Simulation summary

* Li2TaNbO4 (No. 187), (1+1) SL: r2SCAN meta-GGA energy of formation -2.65 eV/atom
* Ru3ZnGa2 (No. 123): GGA-PBEsol energy of formation -0.16 eV/atom
* AuCuIn2Se4 (No. 82): SevenNet-l3i5 (machine-learned potential) energy of formation -0.36 eV/atom
* Ti6NbV2Zn3 (No. 65): r2SCAN meta-GGA energy of formation -0.09 eV/atom
* Mg2AlTaO6 (Fm-3m): DFT-LDA (remark: doubtful: it includes the strain energy of another functional's geometry) energy of formation -2.85 eV/atom
* CaRu2As2 (No. 139): GGA-PBEsol energy of formation -0.66 eV/atom
* WNi3Zn2 (No. 123): AM05 energy of formation -0.19 eV/atom
* AgMg2GaSe4 (I-42m): vdW-DF-cx (remark: doubtful: it includes the strain energy of another functional's geometry) energy of formation -0.83 eV/atom
* Al2AsBi (No. 122): r2SCAN meta-GGA energy of formation -0.29 eV/atom
* Si2Se3S (No. 4): rVV10 energy of formation -0.46 eV/atom
* MoRh2Al3 (No. 123): DFT-LDA energy of formation -0.73 eV/atom
* SrPb2S3 (No. 164): GGA-PBEsol energy of formation -1.09 eV/atom
* YTiNO2 (I212121): r2SCAN meta-GGA energy of formation -3.02 eV/atom
* Sr2CdPbS4 (No. 10): DFT-LDA energy of formation -1.53 eV/atom
* Ta3NbRh4In2 (No. 38): DFT-LDA (remark: doubtful: it includes the strain energy of another functional's geometry) energy of formation -0.38 eV/atom
* Ti2RhC (No. 194): HSE06 hybrid DFT (remark: doubtful: it includes the strain energy of another functional's geometry) energy of formation -0.90 eV/atom
* MgAgInAl (No. 8): HSE06 hybrid DFT (remark: doubtful: it includes the strain energy of another functional's geometry) energy of formation -0.04 eV/atom
* TiAlCo4 (No. 216): MACE-MPA-0 (machine-learned potential) energy of formation -0.31 eV/atom
* γ′-gallium(II) selenide: HSE06+D3(BJ) (remark: doubtful: it includes the strain energy of another functional's geometry) energy of formation -0.66 eV/atom; vs lab value: GaSe (phase not stated): formation enthalpy = -35 kcal/mol (298 K, combustion calorimetry)
* Cs2HgGeS4 (No. 5): GGA-PBEsol energy of formation -0.78 eV/atom
* Mg2PbZnSe4 (No. 121): r2SCAN meta-GGA energy of formation -1.02 eV/atom
* Cd2Hg2S3Se (Amm2): PET-MAD-S 1.6 (machine-learned potential) energy of formation -0.52 eV/atom
* Cu2HgSiS4 (I-42m): GGA-PBEsol energy of formation -0.45 eV/atom
* Al3BP3Sb (No. 38): AM05 (remark: doubtful: it includes the strain energy of another functional's geometry) energy of formation -0.24 eV/atom